wurtzite GaN (space group P63mc), P on N's site next to interstitial N, charge 0, spin 1/2, about Cs symmetry, nucleus: N with 4 Ga at 1.91 to 1.96 Å, 3.03 Å from the atom with the most spin, mean of 2 alike by r2SCAN on HSE06 geometries (remark: in a test radical the isotropic part was over 25% off the all-electron value) => isotropic hyperfine parameter A_iso of ¹⁴N 10.1 MHz, dipolar hyperfine coupling T of ¹⁴N (A∥ = A_iso + 2T) 1.30 MHz
amorphous ternary oxide containing indium and zinc in a mole ratio of 5 to 1, In atom (bonded to 5 O; 3.63 Å from the defect) at interstitial H (charge -1; as a hydroxyl; nearest metals In at 2.6 Å, In at 3.0 Å, In at 3.0 Å, In at 3.3 Å and In at 3.3 Å) by HSE06 on r2SCAN geometries (remark: such values missed their lab check, which had only other elements; a learned potential made the glass; the structure isn't a minimum in HSE06; it may ionize in a larger cell; metals trap two of the electrons, and in HSE06 such forms are almost never as stable as charge +1; includes a lasting rearrangement of the glass) => ¹¹⁵In quadrupole coupling C_Q (eQV_zz/h) 233 MHz
monoclinic HfO2, strontium–tantalum complex (Sr(Hf)–Ta(Hf)), charge -1, atom: Sr with 7 O at 2.28 to 2.46 Å, part of the defect by DFT (r2SCAN) => ground-state partial charge on strontium from Bader analysis 1.58 e
O diffusion along the coincidence interface of Ir(111) with bcc Ta(110), matched at 6:5 surface cells, rotated by 19.5°, Ta strained by 0.8% and -1.3% by DFT (r2SCAN) (remark: this method missed its lab check; an idealized interface; metastable, as the host can rebuild around the defect; the defect probably lies lower away from the interface) => activation energy Q for diffusion parallel to [-101], incl. any defect formation 0.07 eV, activation energy Q for diffusion parallel to [1-21], incl. any defect formation 3.63 eV, change in diffusion activation energy from bulk to boundary (direction of lowest activation energy) -2.79 eV, Ea,gb(min) − Ea,bulk + ΔE_seg -5.76 eV
bare Re(0001), ordered monolayer of the amine C6H7N (R-NH2 → RNH2*, R = phenyl) by r2SCAN+rVV10 on rev-vdW-DF2 geometries (remark: not checked against measurements; a small difference, which magnifies errors; at one density or more, not every molecule is bonded to the surface) => reaction energy ΔEr per molecule inserted into the monolayer (from 4.36 to 5.08 molecules/nm², negative if downhill) -0.1 eV
HfN (space group Fm-3m), interstitial P, P takes a site of N and pushes that atom out, under 1 bar each of PH3 and H2, if no compound forms by DFT (r2SCAN) (remark: not checked against measurements; the small cell strains the interstitial, raising its energy) => log10 of the phosphorus solubility (atoms per host atom) at 100 °C -82.3, log10 of the phosphorus solubility (atoms per host atom) at 400 °C -45.3, log10 of the phosphorus solubility (atoms per host atom) at 800 °C -27.9
reaction Al(Me-amd)I* → AlI* + Me-amd* on Al/Cu-terminated θ-CuAl2(101), Me-amd: N,N'-dimethylacetamidinate by RPBE//rev-vdW-DF2 (remark: this method puts whole depositions too far uphill) => ΔEr (each adsorbed species calculated separately) 0.09 eV
α-cristobalite SiO2(101) with 4.9 Q³ silanols/nm², C atom (in a molecule with no bond to the surface; bonded to H, C and 2 Co) of intact adsorbed dicobalt hexacarbonyl tert-butylacetylene, at a coverage of 0.61/nm² by HSE06 ΔSCF on r2SCAN+rVV10 geometries (remark: its lab check passed, but had no case like this) => binding energy Eb of the carbon 1s level with respect to the vacuum level of the surface without adsorbates (calibrated to one measured line) 289.64 eV